Simulation summary

We ran HSE06 on Bi on Ta's site in B-Ta2O5 (C2/c) and found that its lowest stable charge is -2 e. When an isolated neutral Al–Ir atom pair (spin treatment: unrestricted, state: lowest found) is calculated with scalar-relativistic r2SCAN (remark: spin-contaminated, so the true ground state's may differ), the net number of unpaired spins (1.2 Å apart) is 0.00 and the net number of unpaired spins (1.3 Å apart) is 0.00. When the gas-phase reaction Y(tBu)3 → YH(tBu)2 + Me2C=CH2 is calculated with r2SCAN-D4//PBE0-D3(BJ) (remark: not checked against measurements), the reaction enthalpy at 298 K is 97.6 kJ/mol. We ran r2SCAN+rVV10 on rescaled r2SCAN geometries on one H atom captured by the Hf monovacancy in HfC (Fm3̄m, no. 225) (5 Hf neighboring H, off-lattice displacement of host C, counting the cost of forming the vacancy, H and Hf chemical potentials from gas-phase H₂ and elemental Hf) (remark: not checked against measurements) and found that its solution energy (without zero-point energy) is 8.17 eV and its solution energy (with zero-point energy from r2SCAN) is 8.19 eV.